Computed values

formula & symmetry & system & method & remark & result \\
\hline
Ni4AuCuSn2 & R-3m, rhombohedral & neutral copper-on-gold antisite defect (CuAu), 32-site supercell, all Δμ = 0 relative to the elemental phases & DFT (PBEsol) & - & E_f -0.01 eV \\
Ta2TiVO8 & Cm, monoclinic & - & DFT (PBE) & - & magnetic moment 0.21 μ_B/atom \\
(110)-oriented SnGe surface & F-43m, cubic & film thickness: 4.4 Å, termination: H & r2SCAN+rVV10 & - & calculated band gap 1.69 eV \\
(001)-oriented Co2AlBi surface & P21, monoclinic & 15.0-Å-thick slab & DFT (PBEsol) & doubtful: it includes the strain energy of another functional's geometry & surface formation energy 1.23 J m-2 \\
PtCuAl4 & I422 & neutral Cu-on-Al antisite, 24-atom cell & r2SCAN meta-GGA & - & density of states N(E) averaged over approximately E_F ± 0.4 eV 0.343 states/eV per atom \\
MoReSe4 & Cm, monoclinic & two-dimensional crystal, 2-layer slab & PBE+D3(BJ) & - & electron work function 4.17 eV \\
Ti4C3N & R-3m, rhombohedral & - & PET-MAD-S 1.6 (machine-learned potential) & - & volume 10.1 A^3/atom \\
PdSe & P-3m1, trigonal & neutral palladium-on-selenium antisite defect (PdSe), 36-atom supercell, Pd-rich conditions & DFT (PBEsol) & - & E_f 0.65 eV \\
(001)-oriented cubic SrSi2 surface & - & 8.1-Å-thick slab & DFT (PBEsol) & - & surface formation energy 0.97 J m-2 \\
InAlAs2 & R3m & Pb substituting for In, under -1.2% of biaxial strain in the (0001) plane ({111} on the underlying cubic axes), 1 in 7 & r2SCAN meta-GGA & doubtful: it includes the strain energy of another functional's geometry & ΔE_sub 1.65 eV \\
NbMo2CN2 & P3m1, trigonal & neutral native nitrogen interstitial (N_i), 24-site supercell, all Δμ = 0 relative to the elemental phases & PET-MAD-S 1.6 (machine-learned potential) & - & E_f 3.01 eV \\
ZrOS & P213 & (001) surface, 11.4 Å film & HSE06 hybrid DFT & - & calculated E_g^dir 2.951 eV \\
tetragonal rutile SnO2 & - & neutral tin vacancy (VSn), 24-atom host supercell & DFT (PBE) & - & total spin moment m_s of the cell 4 μB; maximum local spin moment 0.615 μB \\
(001)-oriented monoclinic Cr3Te4 surface & - & 6.1-Å-thick slab & DFT (PBE) & - & calculated band gap 0.00 eV \\
AlGaN2 & P3m1 & (11-20) surface, 9.5 Å film & DFT (PBE) & - & surface formation energy 1.90 J m-2 \\
ZrPtSi2 & Pmn21, orthorhombic & - & DFT (PBE) & - & density of states N(E) averaged over approximately E_F ± 0.4 eV 0.332 states/eV per atom \\
BaCaGa8 & Cmmm, orthorhombic & - & rSCAN & doubtful: it includes the strain energy of another functional's geometry & formation energy from the elements -0.43 eV per atom \\
Zn5S4Se & R3m, rhombohedral & - & r2SCAN meta-GGA & doubtful: it includes the strain energy of another functional's geometry & formation energy from the elements -0.95 eV per atom \\
Pt4NiPd3Si8 & Pm & - & PET-OMat-S (machine-learned potential) & - & polycrystalline shear modulus in the Voigt-Reuss-Hill approximation 62.40 GPa; E_VRH 165.4 GPa; Γ-point frequency of the computational cell's topmost phonon branch 403.7 cm-1; energy of mixing ΔE_mix (reference states: PtNiSi2 and PtPdSi2, both in space group Pm) 4.481 meV per atom \\
NbWS2Se2 & Cm, monoclinic & - & MS2 & - & density of states N(E) averaged over approximately E_F ± 0.4 eV 0.412 states/eV per atom \\
LuNi2Ge2 & I4/mmm, tetragonal & - & AM05 & - & density of states N(E) averaged over approximately E_F ± 0.2 eV 0.646 states/eV per atom \\
Y2TaNbO8 & C2 & - & AM05 & - & calculated widest gap in the density of states around E_F 3.599 eV; calculated electronic gap between occupied and empty levels 3.599 eV \\
Zr2N2ClBr & R3m, rhombohedral & two-dimensional crystal, 2-layer slab & PBE+D3(BJ) & doubtful & ionization energy 6.58 eV \\
CoNiSi2 & Pmn21 & (010) surface, 15.5 Å film & r2SCAN meta-GGA & - & density of states N(E) averaged over approximately E_F ± 0.2 eV 0.507 states/eV per atom \\
(110)-oriented rock-salt NaH surface & - & 3.4-Å-thick slab & PET-OMat-S (machine-learned potential) & - & surface formation energy 0.40 J m-2 \\
MoWN2 & P3m1, trigonal & carbon-on-nitrogen substitution (CN) (site 2 of 4), 1/16 substitution & DFT (PBE) & - & density of states N(E) averaged over approximately E_F ± 0.4 eV 0.371 states/eV per atom \\
MnNiTe2 & R3m, rhombohedral & two-dimensional crystal, 1-layer slab & rev-vdW-DF2 & - & formation energy from the elements -0.01 eV per atom \\
TiMoAlC & P-3m1 & (11-20) surface, 6.0 Å film & r2SCAN meta-GGA & - & density of states N(E) averaged over approximately E_F ± 0.2 eV 0.720 states/eV per atom \\
Hf5Zr2N7 & Immm, orthorhombic & - & PET-OMat-S (machine-learned potential) & - & polycrystalline shear modulus in the Voigt-Reuss-Hill approximation 134.1 GPa; E_VRH 341.0 GPa; Poisson's ratio (Hill) 0.271 \\
MoSTe & - & bismuth-on-tellurium substitution (BiTe) in a sheet, 1/12 substitution & DFT-LDA & doubtful: it includes the strain energy of another functional's geometry & ΔE_sub 1.24 eV \\
BiSb5Se3Te6 & Cm, monoclinic & - & PBE+D3(BJ) & - & volume 30.0 A^3/atom \\
CoCu & P63/mmc, hexagonal & - & MEAM (force field) & - & K_0 197 GPa \\